Calculated properties

formula & system & method & remark & result \\
\hline
polar o-phase (Pca21) ZrO$_2$ (010) film with 4 layers of metal ions and vacuum on both sides & c-axis polarization, 2 H$_2$O added to each side of the slab, in-plane cell area 27 Å² & r2SCAN+rVV10 & not checked against measurements & relative energy of the parent bulk polymorph, referenced to bulk monoclinic P21/c 34.8 meV per cation \\
polar o-phase (Pca21) HfO$_2$ (001) film with 6 layers of metal ions and vacuum on both sides & polar axis along c, bare slab, optimized in-plane lattice constants, areas and face labels from the as-cut cell and its polarization & PBEsol on r2SCAN+rVV10 geometries & not checked against measurements & relative energy of the parent bulk polymorph, referenced to bulk monoclinic P21/c 60.0 meV per cation \\
a free-standing (111) film of 4 cation layers cut from polar orthorhombic (Pca21) Hf0.5Zr0.5O2 & polar axis c, Hf and Zr in alternate planes, bare & LDA on r2SCAN+rVV10 geometries & not checked against measurements & relative energy of the parent bulk polymorph, referenced to bulk monoclinic P21/c 43.3 meV per cation; vacuum level difference between the polar faces (positive minus negative) -1.38 eV \\